Simulation summary

| crystal | space group | system | theory | remark | result |
|---|---|---|---|---|---|
| ordered Hf0.5Zr0.5O2 | Pc, No. 7 | point defect Zn_Hf, spin state with total moment 1 μB for defect charge -1 and 0 μB for defect charge -2 | HISS | one charge is never the lowest (negative U); this method missed its lab check | transition level above valence band (-1/-2) 1.60 eV; transition level below conduction band (-1/-2) 4.89 eV |
| α-In2Se3-type monolayer Ga2SSe2 (Se-Ga-S-Ga-Se, bottom to top) | - | initialized polar with the tetrahedrally coordinated metal underneath the octahedrally coordinated one, then relaxed | HSE06 on r²SCAN+rVV10 geometries | not checked against measurements | valence band maximum relative to the vacuum above (at Γ) -6.834 eV; conduction band minimum relative to the vacuum above (at M) -4.590 eV |
| HfF4 (bulk) | C2/c | etch reaction HfF4(s) + 2 N2H4(g) → HfF4(N2H4)2(g) | ωB97M-V//r²SCAN+rVV10 | only r2SCAN+rVV10 has a lab check's verdict | overall reaction energy per atom removed 0.46 eV |
| H-covered Si(001)-2×1 | - | reaction GeH3SiH3(g) + H* → SiH3* + GeH4(g) (exchange with a surface group; the molecule's Si atom gives one of its own H atoms to the leaving group, and takes the surface's) at a surface Si atom, 2.36 nm² cell | r²SCAN+rVV10 | - | zero-point correction to the activation barrier (from the adsorbed state) -0.06 eV; zero-point correction to the transition-state energy (relative to the separated reactants) -0.04 eV; zero-point correction to the adsorption energy before reaction 0.02 eV; zero-point correction to the reaction energy (from the separated reactants to the separated products) -0.02 eV |
| GaN | - | As_N–B_Ga complex, charge +1, Cs symmetry, atom: the defect's B, with 3 N and 1 As as neighbours | r²SCAN | - | single-atom (Einstein) wavenumber (stiffest axis, with all other atoms held) 686 cm-1; single-atom (Einstein) wavenumber (middle axis, with all other atoms held) 675 cm-1; single-atom (Einstein) wavenumber (softest axis, with all other atoms held) 569 cm-1 |
| AlNi | Pm-3m, No. 221 | Re randomly substituted for Ni, mean over directions with stationary atoms, defect-to-lattice-site ratio 2.8:100, or 6% of the nickel positions | LDA + Kubo-Greenwood on PBEsol geometries | - | residual resistivity 25.4 μΩ cm; residual resistivity per defect concentration 9.0 μΩ cm per % of sites |
| clean GaAs(110) slab | - | W atom (bonded to 6 F, and to As of the surface) of intact adsorbed WF6, coverage 0.74 × 10¹⁴ cm⁻² | r²SCAN ΔSCF on r²SCAN+rVV10 geometries | not checked against measurements; less sure, as electrons probably drifted into a level that the hole pulls down; less sure for a transition metal in a compound | core-level W 4f7/2 binding-energy shift (relative to W bonded to 6 F in gaseous WF6) -4.79 eV; final-state (screening) part of the W 4f7/2 shift (relative to W bonded to 6 F in gaseous WF6) -3.72 eV |
| ZrO2 in the polar orthorhombic Pca2_1 phase | - | (101) film, biaxial strain ε = +2%, uniform switching, tetragonal pathway | r²SCAN+rVV10 | this method missed its lab check; real films switch at far lower fields | intrinsic coercive field from the path's steepest slope (forward) 7.6 MV/cm; intrinsic coercive field from the path's steepest slope (backward) 7.6 MV/cm |
| the aqueous cleavage of the Si-N bond of Si(OH)3-NHSiH3 (a cluster model of silicon nitride) by OH⁻ | - | 4 further explicit waters, etchant at 1 mol/L, associative path | ωB97M-V/SMD//B3LYP-D4 | this method missed its lab check | Gibbs energy of the reactant complex relative to the separated reactants (25 °C) -18.6 kJ/mol; Gibbs energy of the first transition state relative to the separated reactants (Si-O forms and H transfer, 25 °C) 39.2 kJ/mol; Gibbs energy of the first intermediate relative to the separated reactants (adduct, 25 °C) 9.9 kJ/mol; Gibbs energy of the second transition state relative to the separated reactants (H transfer, 25 °C) 43.0 kJ/mol; Gibbs energy of the second intermediate relative to the separated reactants (adduct, 25 °C) 26.5 kJ/mol; Gibbs energy of the product complex relative to the separated reactants (25 °C) -46.1 kJ/mol |
| solute N atom at the [001] symmetric tilt CSL boundary Σ17(410) in fcc Cu | - | energetically preferred interstitial position, 0.79 nm² of boundary area per solute atom | r²SCAN | this method missed its lab check | segregation energy from an interstitial site in bulk Cu (negative if bound) -1.07 eV |
| β-Si3N4(0001) termination carrying 6.0 NH2 + 6.0 NH per nm² | - | F atom (bonded to N of the surface) of reacted ClF3 (split into ClF2 (with no bond to the surface) and F (on N)), coverage 0.67 × 10¹⁴ cm⁻² | PBEsol ΔSCF on r²SCAN+rVV10 geometries | not checked against measurements; other products may be lower; less sure, as electrons probably drifted into a level that the hole pulls down | core-level F 1s binding-energy shift (relative to F bonded to Cl in gaseous ClF3, a mean over 3 such atoms) -2.57 eV |
| germanium (100) (clean p(2×2) asymmetric-dimer starting surface, HBr uptake 3.1 nm⁻²) | - | recoil ejection of Br from the surface, outward normal impulse on an outermost bromine atom bound to 1 surface germanium atom, 1.28 nm² simulation cell at 0 K | r²SCAN | on a coarse k-mesh that may miss the band edges | calculated band gap of the slab (before the kick) 1.42 eV |
| aqueous conversion of [La(NO3)(OH)(H2O)6]⁺ (distorted dodecahedral, singlet, ligand bound by 1 O) to [La(NO3)(OH)(H2O)5]⁺ (dodecahedral, singlet, ligand bound by 2 O) | - | balanced by liquid water; ligand, in any protonation state: nitrate | PBE0-D3(BJ)/SMD//B3LYP-D4 with no outer waters | not checked against measurements | standard Gibbs energy change at 25 °C -12.0 kJ/mol |
| SrF2 | Fm-3m, No. 225 | C1 (fluorite) structure, fully relaxed tensile deformation in the [110] direction | PBEsol | not checked against measurements; in r2SCAN an instability sets in before the peak | engineering tensile strain at the peak stress 25 % |
| gaseous Mo(SiH3O)2(acac)2 | - | acac: acetylacetonate | ωB97M-V//ωB97X-D3(BJ) | - | ground-state spin multiplicity 3 |
| reaction NiCp(NO)* → Ni(NO)* + (Cp)* on Ni/Si-terminated NiSi(111) precovered with 7.8 Ni per nm² | - | 1.16 nm² surface supercell | rev-vdW-DF2 | this method missed its lab check on clean surfaces' barriers; it binds differently on the clean surface | energy of the transition state less that on the clean surface, both relative to the gas -1.15 eV |
| bare anatase TiO2(101) | - | surface O atom (bonded to 2 Ti, and to Al of the adsorbate; level with the adsorbate-free surface's top heavy atom) beside intact adsorbed AlMe2Cl, coverage 0.86 per nm² | PBEsol ΔSCF on r²SCAN+rVV10 geometries | its lab check passed, but had no case like this | core-level O 1s binding energy (from the vacuum level of the adsorbate-free surface, calibrated to one measured line) 536.10 eV; core-level O 1s binding-energy shift (relative to the substrate's own line) 0.43 eV |
| single Ta adatom on 1.5% biaxially tensile-strained Rh(111) | - | - | PBEsol | the same calculation in r2SCAN+rVV10 missed its lab check on metal adatoms | adsorption energy from the free atom (negative if bound) -8.854 eV |
| amorphous SiO2 with 4.1 F per nm² | - | etch step (*O)SiF3 + Cl2(g) → *OCl + SiClF3(g) (Cl2 breaking the last Si-O back bond; once the site has reacted with 2 HF), at a site where one Si atom starts bonded to F at 1.56, F at 1.57, F at 1.57, O at 1.60 Å, 1.45 nm² cell | HSE06-D3(BJ)//r²SCAN+rVV10 | r2SCAN+rVV10 missed its lab check on barriers; a lower path may exist; one patch of a glass that a learned potential made; one site of one small amorphous model; the surface is metastable, as it has a lower form | activation barrier (from the adsorbed state) 3.30 eV; transition-state energy (relative to the separated reactants) 3.08 eV; reverse barrier (from the adsorbed products) 1.57 eV; overall barrier (largest rise from any state to a later one, desorption included) 3.30 eV |
| Si-doped AlSb (F-43m, 5.4×10²⁰ cm⁻³, 3.12% of Sb sites substituted) | - | periodic dopant array, charge state q = 0, cell fixed to the undoped r2SCAN+rVV10 lattice, no SOC | HSE06 on r²SCAN geometries | not checked against measurements | dopant scattering potential for holes (rms matrix element times cell volume, between states 0.51 Å⁻¹ apart and 0.21 eV from the band edge) 30 eV Å³ |
| OH-terminated m-HfO2(-111) (terminal OH: 2.3 nm⁻², bridging OH: 2.3 nm⁻²) | - | C atom (in C6H17HfN2O; bonded to 3 H and N; one of 2 alike) of the adsorbed product of the step O-Hf(NEtMe)3* + H2O → O-Hf(NEtMe)2(OH)* + HNEtMe (earlier: Hf(NEtMe)4 binds at O-H and loses NEtMe as HNEtMe), coverage 0.76 × 10¹⁴ cm⁻² | HSE06 ΔSCF on r²SCAN+rVV10 geometries | not checked against measurements; the product may have lower forms | core-level C 1s binding-energy shift (relative to C bonded to 3 H and N in gaseous Hf(NEtMe)4, a mean over 4 such atoms) -0.02 eV |
| elementary step Al(C2H5)2* + RuCl4* → Al(C2H5)2Cl* + RuCl3* on Al/Ru-terminated RuAl(110) | - | - | optB88-vdW//rev-vdW-DF2 | this method puts whole depositions too far uphill | reaction energy (each species adsorbed separately) 0.21 eV |
| interstitial H near the interface of orthorhombic HfO2(100) on amorphous Al2O3 | - | 3.5 Å into the amorphous Al2O3 from interface 1, bonded to 1 O at charge +1, bonded to 2 Al at charge -1 | HSE06 | one site in one model; its depth differs with its charge; this method missed its lab check; includes rebonding | mass-weighted displacement ΔQ between the charge states (+1/-1) 10.4 amu^½ Å |
| near-interface trivalent silicon (two Si back bonds, one O back bond), HfSiO4 on Si(001) | - | 0.7 Å into the Si from interface 1, the upper (001) face of Si against HfSiO4, total charge 0, reaction: Si• + H2O → Si-OH + H | r²SCAN + harmonic transition-state theory | one path at one site in one model; the released atom ends up bonded, not free; more than one step, with one saddle converged; only H's modes are counted; no tunnelling; not checked against measurements | kinetic isotope effect on the reverse rate, hydrogen over deuterium (at 125 °C) 2.3; kinetic isotope effect on the reverse rate, hydrogen over deuterium (at 400 °C) 1.8 |
| amorphous Ga-Zn oxide (Ga:Zn = 1:2) | - | Zn atom (bonded to 4 O at 1.84 to 2.01 Å), defect-free, quenched sample 7 | HSE06 on r²SCAN geometries | such values missed their lab check; a learned potential made the glass | quadrupole coupling C_Q of ⁶⁷Zn 21.3 MHz |
| aqueous oxidation of the Si-Si bond of SiH(OH)-SiH2 in the ring SiH(OH)(SiH2)5 (a cluster model of amorphous silicon) by peracetic acid | - | stepwise oxidation mechanism, 3 additional explicit waters, etchant concentration 1 mol/L | LC-ωPBE-D3(BJ)/SMD//B3LYP-D4 | this method missed its lab check | Gibbs energy of the reactant complex relative to the separated reactants (25 °C) 16.1 kJ/mol; Gibbs energy of the intermediate relative to the separated reactants (adduct, 25 °C) 66.5 kJ/mol; Gibbs energy of the second transition state relative to the separated reactants (Si-O forms, Si-Si breaks and O-O breaks, 25 °C) 94.0 kJ/mol; Gibbs energy of the product complex relative to the separated reactants (25 °C) -495.6 kJ/mol |
| RhSi | Pnma, No. 62 | Cd in solid solution, chemical potentials bounded by the elemental phases or spontaneous vacancy formation, competing compounds not considered | PBEsol on r²SCAN geometries | the same calculation in r2SCAN missed its lab check | equilibrium activation energy of diffusion by Si vacancies, from its most stable site (Rh-rich) 2.24 eV; equilibrium activation energy of diffusion by Si vacancies, from its most stable site (Si-rich) 5.72 eV |
| N on O's site in amorphous Ga-Zn oxide (Ga:Zn = 5:1) | - | at an O site originally bonded to Ga at 1.84 Å, Ga at 1.88 Å, Ga at 1.90 Å | r²SCAN | a learned potential made the glass; not checked against measurements, and a related check on crystals missed; a single hole may be bound too weakly; one site in one model | effective correlation energy U 0.74 eV |
| rupture of the silicon–carbon bond of the low-k organosilicate model compound Si(OH)3-CH3 by the F⁻ anion in an aqueous medium | - | 2 added explicit waters, c(etchant) = 1 mol/L, along the associative path | LC-ωPBE-D3(BJ)/SMD//B3LYP-D4 | this method missed its lab check; the change with temperature is unreliable | log10 of the Eyring rate per bond in s⁻¹ (80 °C, 1 mol/L of etchant) -12.1 |
| an extra Rb atom in porous organosilicate glass (SiCOH) with two methyl groups to three Si | - | charge 0, mean over cells' lowest sites | DD-PBE0 on r²SCAN geometries | not checked against measurements; the glass is a bond-switching model; charge or spin leaves the guest in some cells | solution energy (against a free Rb atom) -0.04 eV |
| low-density amorphous InGaZnO4 (5.24 g/cm³) | - | Zn atom (bonded to 4 O; 3.27 Å from the defect) at an O vacancy holding one H (charge -1; as H on metal; the missing O was bonded to 1 In, 1 Ga and 1 Zn; nearest metals Ga at 1.5 Å, Zn at 1.7 Å, In at 2.3 Å, Zn at 3.0 Å and Zn at 3.3 Å) | HSE06 on r²SCAN geometries | such values missed their lab check; a learned potential made the glass; it may ionize in a larger cell; metals trap two of the electrons, and in HSE06 such forms are almost never as stable as charge +1 | quadrupole coupling C_Q of ⁶⁷Zn 20.3 MHz |
| HF2⁻ attack on an AlF2(H2O)-OAl(OH)2(H2O) cluster representing Al2O3 with Al–O bond rupture in aqueous medium | - | plus 3 explicit H2O, etchant conc. 1 M, route beginning with attachment of the incoming group to the metal | ωB97M-V/SMD//B3LYP-D4 | this method missed its lab check; the metal has fewer neighbors than in many solids, so may react far more easily than its film; the metal may hold too few waters; ωB97M-V's barriers on metals are below measured ones; forms with a further bridge, which can be much lower, were left out | gas-phase electronic part of the Gibbs energy barrier at 25 °C 9.5 kJ/mol; continuum solvation part of the Gibbs energy barrier at 25 °C 34.3 kJ/mol; zero-point part of the Gibbs energy barrier at 25 °C -4.8 kJ/mol; thermal enthalpy part of the Gibbs energy barrier at 25 °C -0.8 kJ/mol; entropic (-TΔS) part of the Gibbs energy barrier at 25 °C -0.8 kJ/mol |